First-principles data

A neutral In-on-Cu antisite defect (InCu) in LiCuIn2S4 (space group I-4) (40-site supercell, all Δμ = 0 relative to the elemental phases) was studied in HSE06 (remark: doubtful: it includes the strain energy of another functional's geometry), where its ΔEf equals 1.94 eV.
a (11-20)-oriented Zr2Se surface (space group P63/mmc) (slab thickness = 5.2 Å) was studied in r²SCAN+SOC, where its average DOS within approximately ±0.2 eV of the Fermi level equals 1.120 states/eV per atom.
Within r2SCAN, Cu incorporated on the Ag sublattice (CuAg) in RhAgTe4 (space group P2/m) (1/4 substitution) is found to have an average DOS within approximately ±0.4 eV of the Fermi level of 0.329 states/eV per atom.
a (11-20)-oriented Al5PSb4 surface (space group R3m) (slab thickness = 4.3 Å) was studied in PBEsol, where its surface energy γ equals 0.52 J/m².
Within r2SCAN, a (101)-oriented ThCr2Si2-type BaRu2As2 surface (slab thickness = 3.9 Å) is found to have an average nearest-neighbor distance of 2.586 angstrom, a slab thickness between the outermost nuclei of 2.831 angstrom and a shortest nearest-neighbor distance of 2.344 angstrom.
Neutral O in an interstitial position (O_{i}) in Al8As7Sb (space group Cm) (48-atom host supercell) was studied in AM05, where its calculated largest eigenvalue gap in the neighborhood of the Fermi level equals 1.039 eV and its calculated ε(lowest unoccupied) − ε(highest occupied) equals 1.039 eV.
Within PET-OMat-S (machine-learned potential), CaMgLa4Zn6 (space group I4/mmm) is found to have a polycrystalline transverse sound velocity of 1.802 km s⁻¹ and a Debye characteristic temperature from elastic data of 204.7 K.
ZrPtCuAl (space group F-43m) was studied in PET-OMAD-S (machine-learned potential), where its mean atomic volume equals 15.7 A^3/atom.